{"formula": "hexagonal Co5W", "sg": "P-62m", "xc": "MACE-MPA-0 (machine-learned potential)", "formation energy [eV per atom]": 0.03}
{"formula": "tetragonal Ni6RhW", "sg": "I4/mmm", "xc": "r2SCAN", "remark": "doubtful: it includes the strain energy of another functional's geometry", "formation energy [eV per atom]": 0.00}
{"formula": "ScIn2Ga2N5", "sg": "Cm", "xc": "r2SCAN", "formation energy [eV per atom]": -0.62}
{"formula": "Li4Ga4S4Te3Se", "sg": "P1", "xc": "r2SCAN", "formation energy [eV per atom]": -0.99}